- a-InGaZnO (In:Ga:Zn = 1:3:6), O atom (bonded to 1 Ga and 2 Zn; 2.95 Å from the defect) at interstitial H (charge -1; as H on metal; nearest metals Ga at 1.6 Å, Ga at 2.0 Å, Ga at 2.9 Å, In at 3.0 Å and Zn at 3.3 Å): r²SCAN (remark: not checked against measurements; a learned potential made the glass; usually not the lowest form at this charge; without the cell's charged background, about 0.2 eV higher per unit of positive charge; with the core hole its sign may differ) O 1s BE shift (initial state only) vs. mean O BE of the defect-free film -0.55 eV, initial-state chemical shift of the O 1s XPS binding energy from the same atom's defect-free value -0.30 eV
- alpha-quartz silica (P3_221, no. 154), Ir on the Si site, charge -2, spin 1/2, about C1 symmetry, nucleus: O with 1 Si at 1.58 Å and 1 Ir at 2.05 Å, part of the defect, 2.05 Å from the atom with the most spin: r2SCAN on HSE06 geometries Voronoi spin population of the atom -0.004 electrons
- the aqueous cleavage of the Sn-O bond of Sn(OH)-OSnOH (a cluster model of SnO) by HF2⁻, 3 further explicit waters, etchant at 1 mol/L, a path on which the metal first binds the new group: PBE0-D3(BJ)/SMD//B3LYP-D4 (remark: this method missed its lab check; rough, as its top isn't a saddle; the metal has fewer neighbors than in many solids, so may react far more easily than its film; the metal may hold too few waters; ωB97M-V's barriers on metals are below measured ones; forms with a further bridge, which can be much lower, were left out) Gibbs energy of activation at 25 °C taken as the largest increase from the reactants or any preceding minimum 22.6 kJ mol⁻¹, log10 of the per-bond transition state theory rate in s⁻¹ at 25 °C in 1 M etchant 8.8
- onefold-coordinated O atom bonded to a single Si near the interface of amorphous SiO2 on monolayer MoS2, 0.5 angstroms inside the SiO2 (amorphous) from interface 1: TASK (remark: one site in one model; includes a wider rearrangement of the stack; the same calculation in HSE06 missed its lab check) thermodynamic charge transition level ε(+1/-1) relative to the valence band maximum of monolayer MoS2 0.46 eV
- Pca2_1 Hf0.5Zr0.5O2(001) ferroelectric capacitor with Si-terminated CoSi2(001) electrodes under short-circuit boundary conditions, 8 cation planes thick, ordered alloy, fluorite-type CoSi2 strained to fit the film, abrupt single-domain model, polarization counted from cubic fluorite, with 1/2 O added and 1/2 H added for each outermost cation at its top interface, polarized away from the top interface, planes counted from the interface that the polarization points away from: r2SCAN+rVV10 (remark: not checked against measurements; the electrode is strained by up to 5.1%; an electrode reconstructed) mean Bader charge per cation in cation plane 1 2.68 e, mean Bader charge per cation in cation plane 2 2.67 e, mean Bader charge per cation in cation plane 3 2.67 e, mean Bader charge per cation in cation plane 4 2.67 e, mean Bader charge per cation in cation plane 5 2.67 e, mean Bader charge per cation in cation plane 6 2.67 e
- CuI (F-43m), in shear on (111) along [11-2], other stresses relaxed: RPBE (remark: the same calculation in r2SCAN missed its lab check; another distortion may set in much earlier) ideal shear strength τ_max (first peak of true stress vs. strain) 2.00 GPa
- TaN (tantalum nitride) (P-62m, no. 189), Re on the Ta site, most stable of the symmetry-inequivalent sites: r²SCAN Bader charge on Re 0.44 e, magnetic moment on the Re atom 0 Bohr magnetons, relaxation volume ΔV_rel -1.3 Å^3, closest Re-N contact 2.00 Å
- subsurface O interstitial at the Al-terminated NiAl(100) surface, weakest-bound O at 4.5 atoms/nm² (3/cell), most stable subsurface site at depth ≤ 2.15 Å, others still adsorbed: RPBE on rescaled rev-vdW-DF2 geometries (remark: the same calculation in rev-vdW-DF2 missed its lab check on pure metals; the layer reconstructs the surface, and other reconstructions may be lower; a host atom moved far off its site) ΔE vs. O(ads) 2.14 eV